Simulation summary

compound	symmetry	system	theory	remark	result
SnSi₂O₆	C222, no. 21	+1.2% [010] uniaxial strain	PBEsol	-	total energy per atom referenced to zero strain 0.375 meV atom⁻¹; uniaxial stress σ (positive in tension) 0.616 GPa
Ni₄Al₂BiSb	Pm, no. 6	+0.5% [001] uniaxial strain	PET-OMat-S (machine-learned potential)	-	total energy per atom referenced to zero strain 0.103 meV atom⁻¹; uniaxial stress σ (positive in tension) 0.433 GPa
willemite-II Si₃N₄	I-43d, no. 220	-0.5% (001) biaxial strain	PBEsol	-	total energy per atom referenced to zero strain 0.544 meV atom⁻¹; ⟨σ_∥⟩ (tension positive) -1.762 GPa
InGaSb2	P3m1	+1% biaxial strain in the (0001) plane	rSCAN	-	total energy per atom referenced to zero strain 1.918 meV atom⁻¹; ⟨σ_∥⟩ (tension positive) 0.996 GPa
wurtzite InSb	P63mc	+1.6% biaxial strain in the (0001) plane	r²SCAN	-	total energy per atom referenced to zero strain 5.170 meV atom⁻¹; ⟨σ_∥⟩ (tension positive) 1.421 GPa
GeSb₂STe₃	-	two-dimensional structure, uniaxial Δa/a_0 = +1.6% at fixed transverse dimensions, with a the shortest lattice vector	PBEsol	-	total energy per atom referenced to zero strain 1.367 meV atom⁻¹; 2D uniaxial stress σ (positive in tension) 1.528 N/m
SrGaGeH	P3m1	+1% biaxial strain in the (10-10) plane	r²SCAN	-	total energy per atom referenced to zero strain 1.000 meV atom⁻¹; ⟨σ_∥⟩ (tension positive) 1.088 GPa
CsCl-type CsBr	Pm-3m	+2.4% biaxial strain in the (110) plane, other dimensions held	PBEsol	-	total energy per atom referenced to zero strain 4.457 meV atom⁻¹; ⟨σ_∥⟩ (tension positive) 0.765 GPa
Na₂In₂GeS₆	Cc, no. 9	+0.8% [001] uniaxial strain	PET-MAD-S 1.6 (machine-learned potential)	-	total energy per atom referenced to zero strain 0.191 meV atom⁻¹; uniaxial stress σ (positive in tension) 0.310 GPa
NbS2	-	sheet, -1.5% uniaxial strain in its plane, at right angles to a shortest lattice vector	PET-OMAD-S (machine-learned potential)	-	total energy per atom referenced to zero strain 1.547 meV atom⁻¹; 2D uniaxial stress σ (positive in tension) -1.096 N/m
cubic BP	-	-2% [110] uniaxial strain	PBE+D3	doubtful	total energy per atom referenced to zero strain 5.781 meV atom⁻¹; uniaxial stress σ (positive in tension) -8.134 GPa
In₃Al₂BN₆	P31m, no. 157	+0.5% [0001] uniaxial strain	PET-MAD-S 1.6 (machine-learned potential)	-	total energy per atom referenced to zero strain 0.326 meV atom⁻¹; uniaxial stress σ (positive in tension) 1.726 GPa